Simulation summary

| compound | space group | system | theory | result | expt. |
|---|---|---|---|---|---|
| FeMgNiSe4Sn | Pm, monoclinic | - | r2SCAN+rVV10 | density 5.46 g/cm3; signed distance to the hull of all other phases (positive above) 74 meV atom⁻¹; cohesive energy per atom 3.84 eV/atom; density of states at the Fermi level 0.24 per eV per atom | - |
| As3Ba2TeV4 | P4/mmm, tetragonal | - | r²SCAN | density 5.94 g/cm3; cohesive energy per atom 4.21 eV/atom; density of states at the Fermi level 0.304 per eV per atom | - |
| FeNi2O6Ru | R3, rhombohedral | - | r2SCAN+U | density 6.06 g/cm3 | - |
| AcAs5W2 | P2_1, monoclinic | spin polarization neglected | r2SCAN+rVV10 | density 9.09 g/cm3; cohesive energy per atom 4.93 eV/atom; density of states at the Fermi level 0.127 per eV per atom | - |
| Hf4Li2N9V3 | C2/m, monoclinic | - | r²SCAN | density 9.04 g/cm3; cohesive energy per atom 6.34 eV/atom | - |
| GeAs2S5 | Cc | no spin | r2SCAN+rVV10 | density 3.20 g/cm3; cohesive energy per atom 3.41 eV/atom | - |
| SrScO | P4/nmm | - | r²SCAN | density 3.09 g/cm3; signed distance to the hull of all other phases (positive above) 62 meV atom⁻¹; cohesive energy per atom 4.97 eV/atom; density of states at the Fermi level 0.40 per eV per atom | - |
| O2SeZn3 | P2_1, monoclinic | - | r2SCAN+rVV10 | density 5.55 g/cm3; signed distance to the hull of all other phases (positive above) 53 meV atom⁻¹; cohesive energy per atom 3.58 eV/atom | - |
| Au2F6O2 | P-1, triclinic | - | r2SCAN+rVV10 | density 6.44 g/cm3; signed distance to the hull of all other phases (positive above) -4 meV atom⁻¹; cohesive energy per atom 2.80 eV/atom | - |
| B2MnY | Pnma, orthorhombic | spin polarization neglected | r²SCAN | density 5.96 g/cm3; cohesive energy per atom 5.30 eV/atom; density of states at the Fermi level 0.094 per eV per atom | - |
| CuLa2NiO5 | P2/c, monoclinic | - | r2SCAN+U | density 6.80 g/cm3; signed distance to the hull of all other phases (positive above) 71 meV atom⁻¹ | - |
| TiV2O6 | C2/m | - | r2SCAN+U | density 3.89 g/cm3; signed distance to the hull of all other phases (positive above) 15 meV atom⁻¹ | - |
| AgGaS2 | P6_3/mmc, hexagonal | - | r²SCAN | density 5.61 g/cm3; signed distance to the hull of all other phases (positive above) 195 meV atom⁻¹; cohesive energy per atom 3.34 eV/atom | AgGaS2 (chalcopyrite, I-42d): density = 4.7 g/cm³ (298 K) |
| Ge5Nb3 | C2, monoclinic | - | r²SCAN | density 8.17 g/cm3; signed distance to the hull of all other phases (positive above) 50 meV atom⁻¹; cohesive energy per atom 5.15 eV/atom; density of states at the Fermi level 0.47 per eV per atom | - |
| CoOsTi3 | I4mm, tetragonal | - | GGA-PBEsol | density 9.31 g/cm3; signed distance to the hull of all other phases (positive above) 2 meV atom⁻¹; density of states at the Fermi level 0.51 per eV per atom | - |
| Lu4O5 | I2_12_12_1, orthorhombic | - | r2SCAN+rVV10 | density 9.41 g/cm3; signed distance to the hull of all other phases (positive above) 61 meV atom⁻¹; cohesive energy per atom 7.19 eV/atom | - |